At the r²SCAN level, Sc₄IrAu₃ (P4/mmm, tetragonal) shows a 400–700 nm absorption cross section per volume of a sphere in water in the small-particle limit of 26 μm²/μm³ and a 700–1350 nm absorption cross section per volume of a sphere in water in the small-particle limit of 7.7 μm²/μm³.
At the r²SCAN level, Ca₂IrZn₃ (P6₃/mmc, hexagonal) shows a 400–700 nm absorption cross section per volume of a sphere in water in the small-particle limit of 22 μm²/μm³ and a 700–1350 nm absorption cross section per volume of a sphere in water in the small-particle limit of 5.2 μm²/μm³.
At the r²SCAN level, Sc₂AsSe (Pmmn, orthorhombic) shows a 400–700 nm absorption cross section per volume of a sphere in water in the small-particle limit of 11 μm²/μm³ and a 700–1350 nm absorption cross section per volume of a sphere in water in the small-particle limit of 18 μm²/μm³.
At the r²SCAN level, CaPtAu₂ (P4/mmm, tetragonal) shows a 400–700 nm absorption cross section per volume of a sphere in water in the small-particle limit of 19 μm²/μm³ and a 700–1350 nm absorption cross section per volume of a sphere in water in the small-particle limit of 3.8 μm²/μm³.
At the r²SCAN level, ZrNiIr (P63/mmc) shows a 400–700 nm absorption cross section per volume of a sphere in water in the small-particle limit of 11 μm²/μm³ and a 700–1350 nm absorption cross section per volume of a sphere in water in the small-particle limit of 5.1 μm²/μm³.
According to r²SCAN, Zr3CuO (Cmcm) has a 400–700 nm absorption cross section per volume of a sphere in water in the small-particle limit of 17 μm²/μm³ and a 700–1350 nm absorption cross section per volume of a sphere in water in the small-particle limit of 4.8 μm²/μm³.
At the r²SCAN level, Sc4RhPd2Zn (R-3m) shows a 400–700 nm absorption cross section per volume of a sphere in water in the small-particle limit of 26 μm²/μm³ and a 700–1350 nm absorption cross section per volume of a sphere in water in the small-particle limit of 7.0 μm²/μm³.
According to r²SCAN, PtInSb (F-43m, cubic) has a 400–700 nm absorption cross section per volume of a sphere in water in the small-particle limit of 11 μm²/μm³ and a 700–1350 nm absorption cross section per volume of a sphere in water in the small-particle limit of 7.5 μm²/μm³.
At the r²SCAN level, V₂PdC (R-3m, rhombohedral) shows a 400–700 nm absorption cross section per volume of a sphere in water in the small-particle limit of 13 μm²/μm³ and a 700–1350 nm absorption cross section per volume of a sphere in water in the small-particle limit of 4.1 μm²/μm³.
According to r²SCAN, Sr2Pd4AlSn3 (P-4m2) has a 400–700 nm absorption cross section per volume of a sphere in water in the small-particle limit of 37 μm²/μm³ and a 700–1350 nm absorption cross section per volume of a sphere in water in the small-particle limit of 5.4 μm²/μm³.
According to r²SCAN, LaIr₃Pd₂ (P6/mmm, hexagonal) has a 400–700 nm absorption cross section per volume of a sphere in water in the small-particle limit of 14 μm²/μm³ and a 700–1350 nm absorption cross section per volume of a sphere in water in the small-particle limit of 3.3 μm²/μm³.
At the r²SCAN level, CaMgGa₃ (Cmcm, orthorhombic) shows a 400–700 nm absorption cross section per volume of a sphere in water in the small-particle limit of 15 μm²/μm³ and a 700–1350 nm absorption cross section per volume of a sphere in water in the small-particle limit of 8.5 μm²/μm³.
At the r²SCAN level, TiNiP₂ (P4/nmm, tetragonal) shows a 400–700 nm absorption cross section per volume of a sphere in water in the small-particle limit of 13 μm²/μm³ and a 700–1350 nm absorption cross section per volume of a sphere in water in the small-particle limit of 3.6 μm²/μm³.
At the r²SCAN level, YZn₂Sn₂ (Cmcm, orthorhombic) shows a 400–700 nm absorption cross section per volume of a sphere in water in the small-particle limit of 10 μm²/μm³ and a 700–1350 nm absorption cross section per volume of a sphere in water in the small-particle limit of 3.7 μm²/μm³.
At the r²SCAN level, Ca₃AgGa₃ (C2/m, monoclinic) shows a 400–700 nm absorption cross section per volume of a sphere in water in the small-particle limit of 27 μm²/μm³ and a 700–1350 nm absorption cross section per volume of a sphere in water in the small-particle limit of 6.8 μm²/μm³.
At the r²SCAN level, NbFeRuIr (Pmmm, orthorhombic) shows a 400–700 nm absorption cross section per volume of a sphere in water in the small-particle limit of 7.4 μm²/μm³ and a 700–1350 nm absorption cross section per volume of a sphere in water in the small-particle limit of 3.8 μm²/μm³.
According to r²SCAN, cubic germanium(II) sulfide (Fm-3m, cubic) has a 400–700 nm absorption cross section per volume of a sphere in water in the small-particle limit of 6.1 μm²/μm³ and a 700–1350 nm absorption cross section per volume of a sphere in water in the small-particle limit of 1.6 μm²/μm³.
According to r²SCAN, Y₂Pd₄Ga₃Sn (P-4m2, tetragonal) has a 400–700 nm absorption cross section per volume of a sphere in water in the small-particle limit of 24 μm²/μm³ and a 700–1350 nm absorption cross section per volume of a sphere in water in the small-particle limit of 5.0 μm²/μm³.
At the r²SCAN level, La₂Ni₄Al₅ (Fmmm, orthorhombic) shows a 400–700 nm absorption cross section per volume of a sphere in water in the small-particle limit of 16 μm²/μm³ and a 700–1350 nm absorption cross section per volume of a sphere in water in the small-particle limit of 6.9 μm²/μm³.
At the r²SCAN level, La₃Ru₂Pd (P4/mmm, tetragonal) shows a 400–700 nm absorption cross section per volume of a sphere in water in the small-particle limit of 13 μm²/μm³ and a 700–1350 nm absorption cross section per volume of a sphere in water in the small-particle limit of 5.1 μm²/μm³.
According to r²SCAN, Mg₃Ga₂Sn₂ (C2/m, monoclinic) has a 400–700 nm absorption cross section per volume of a sphere in water in the small-particle limit of 8.2 μm²/μm³ and a 700–1350 nm absorption cross section per volume of a sphere in water in the small-particle limit of 4.9 μm²/μm³.
According to r²SCAN, YRh₄Ag (F-43m, cubic) has a 400–700 nm absorption cross section per volume of a sphere in water in the small-particle limit of 16 μm²/μm³ and a 700–1350 nm absorption cross section per volume of a sphere in water in the small-particle limit of 2.6 μm²/μm³.
According to r2SCAN+rVV10, CaAgBi (Pnma, orthorhombic) has a 400–700 nm absorption cross section per volume of a sphere in water in the small-particle limit of 8.0 μm²/μm³ and a 700–1350 nm absorption cross section per volume of a sphere in water in the small-particle limit of 1.8 μm²/μm³.
According to r²SCAN, ScNi₂Ge (P6₃/mmc, hexagonal) has a 400–700 nm absorption cross section per volume of a sphere in water in the small-particle limit of 18 μm²/μm³ and a 700–1350 nm absorption cross section per volume of a sphere in water in the small-particle limit of 6.6 μm²/μm³.
At the r²SCAN level, La₃OS₂ (P-3m1, trigonal) shows a 400–700 nm absorption cross section per volume of a sphere in water in the small-particle limit of 46 μm²/μm³ and a 700–1350 nm absorption cross section per volume of a sphere in water in the small-particle limit of 8.0 μm²/μm³.
According to r²SCAN, Sr₃Pd₆As₄P₂ (Immm, orthorhombic) has a 400–700 nm absorption cross section per volume of a sphere in water in the small-particle limit of 21 μm²/μm³ and a 700–1350 nm absorption cross section per volume of a sphere in water in the small-particle limit of 8.7 μm²/μm³.
At the r²SCAN level, Mg₆InBi (P4/mmm, tetragonal) shows a 400–700 nm absorption cross section per volume of a sphere in water in the small-particle limit of 9.3 μm²/μm³ and a 700–1350 nm absorption cross section per volume of a sphere in water in the small-particle limit of 3.4 μm²/μm³.
According to r²SCAN, Y₂RhB₆ (Pbam, orthorhombic) has a 400–700 nm absorption cross section per volume of a sphere in water in the small-particle limit of 13 μm²/μm³ and a 700–1350 nm absorption cross section per volume of a sphere in water in the small-particle limit of 6.2 μm²/μm³.
According to r²SCAN, Hf₁₅In₄Al (P4/mmm, tetragonal) has a 400–700 nm absorption cross section per volume of a sphere in water in the small-particle limit of 15 μm²/μm³ and a 700–1350 nm absorption cross section per volume of a sphere in water in the small-particle limit of 4.0 μm²/μm³.
At the r²SCAN level, Zr₄InGe₇ (I-4m2, tetragonal) shows a 400–700 nm absorption cross section per volume of a sphere in water in the small-particle limit of 9.9 μm²/μm³ and a 700–1350 nm absorption cross section per volume of a sphere in water in the small-particle limit of 3.4 μm²/μm³.
At the r²SCAN level, Zr₄MnRu₃ (P4/mmm, tetragonal) shows a 400–700 nm absorption cross section per volume of a sphere in water in the small-particle limit of 12 μm²/μm³ and a 700–1350 nm absorption cross section per volume of a sphere in water in the small-particle limit of 4.6 μm²/μm³.
According to r²SCAN, D8m pentavanadium trisilicide has a 400–700 nm absorption cross section per volume of a sphere in water in the small-particle limit of 12 μm²/μm³ and a 700–1350 nm absorption cross section per volume of a sphere in water in the small-particle limit of 4.1 μm²/μm³.